Q: What does r2SCAN+D3(BJ) give for AgGeSeS₂ (C2/m) (-1.5% biaxial strain in the (001) plane)?
A: The a-axis lattice constant is 12.93 Å, the lattice parameter b is 3.488 Å, the lattice parameter c is 10.08 Å, the crystal density is 4.736 g/cc, the mean nearest-neighbour (NN) spacing is 2.304 Å and the shortest Ag–neighbor distance in the first coordination shell is 2.499 Å.

Q: What does HSE06 give for sulfur trioxide (P6₃22)?
A: The calculated minimum direct band gap is 0.904 eV.

Q: What does HSE06 give for Ga₃Al₂AsSb₄ (Imm2)?
A: The a-axis lattice constant is 4.284 Å, the lattice parameter b is 4.288 Å, the lattice parameter c is 30.26 Å, the crystal density is 4.928 g/cc, the mean nearest-neighbour (NN) spacing is 2.610 Å and the shortest As–neighbor distance in the first coordination shell is 2.523 Å.

Q: What does r2SCAN+SOC give for Mg₂Pd₂Al (Immm)?
A: The atomic volume is 17 Å³/atom.